{"compound": "V2Au", "space_group": "C2/m", "method": "r²SCAN", "remark": "without LO-TO splitting", "highest optical phonon frequency at Γ [cm^-1]": 306}
{"compound": "FeB", "space_group": "Cmcm", "system": "+2.4% biaxial strain in the (001) plane", "method": "MACE-MPA-0 (machine-learned potential)", "remark": "without LO-TO splitting", "highest optical phonon frequency at Γ [cm^-1]": 730}
{"compound": "Cd6SeS3Te2", "space_group": "C2", "method": "Stillinger-Weber (force field)", "remark": "without LO-TO splitting", "highest optical phonon frequency at Γ [cm^-1]": 366}
{"compound": "AlSiS3", "space_group": "P-31m", "method": "rev-vdW-DF2", "remark": "without LO-TO splitting", "highest optical phonon frequency at Γ [cm^-1]": 605}
{"compound": "GeSi9", "space_group": "Imm2", "method": "r²SCAN", "remark": "without LO-TO splitting", "highest optical phonon frequency at Γ [cm^-1]": 512}
{"compound": "Ca6Se3O2", "space_group": "C2/m", "method": "r²SCAN", "remark": "without LO-TO splitting", "highest optical phonon frequency at Γ [cm^-1]": 310}
{"compound": "MgTe", "space_group": "R-3m", "system": "-2% uniaxial strain along [11-20]", "method": "rVV10", "remark": "without LO-TO splitting", "highest optical phonon frequency at Γ [cm^-1]": 249}
{"compound": "BaPdTe", "space_group": "F-43m", "method": "GGA-PBEsol", "remark": "without LO-TO splitting", "highest optical phonon frequency at Γ [cm^-1]": 125}
{"compound": "Al2BP2As", "space_group": "I-4m2", "system": "+2% uniaxial strain along [100]", "method": "r²SCAN", "remark": "without LO-TO splitting", "highest optical phonon frequency at Γ [cm^-1]": 632}
{"compound": "RbO2Cl", "space_group": "Cmcm", "system": "+0.5% biaxial strain in the (001) plane", "method": "r²SCAN", "remark": "without LO-TO splitting", "highest optical phonon frequency at Γ [cm^-1]": 829}
{"compound": "ordered AgGaSe0.5Te1.5", "space_group": "C2", "method": "MACE-MPA-0 (machine-learned potential)", "remark": "without LO-TO splitting", "highest optical phonon frequency at Γ [cm^-1]": 200}
{"compound": "Rb2KTlI4", "space_group": "P2/m", "method": "HSE", "remark": "without LO-TO splitting", "highest optical phonon frequency at Γ [cm^-1]": 101}
{"compound": "Ba2ScO3F", "space_group": "P4/nmm", "system": "-2.4% uniaxial strain along [001], other dimensions held", "method": "r²SCAN", "remark": "without LO-TO splitting", "highest optical phonon frequency at Γ [cm^-1]": 614}
{"compound": "MnIr2", "space_group": "Cmmm", "system": "+1.2% uniaxial strain along [010]", "method": "r²SCAN", "remark": "without LO-TO splitting", "highest optical phonon frequency at Γ [cm^-1]": 252}
{"compound": "ordered W0.25Mo0.75S0.25Se1.75", "space_group": "P3m1", "system": "at 4.5 GPa", "method": "GFN1-xTB (tight binding)", "remark": "without LO-TO splitting", "highest optical phonon frequency at Γ [cm^-1]": 374}
{"compound": "Ca2Ti2SnSiO10", "space_group": "C2", "system": "+1.5% biaxial strain in the (010) plane", "method": "PET-OMAD-S (machine-learned potential)", "remark": "without LO-TO splitting", "highest optical phonon frequency at Γ [cm^-1]": 893}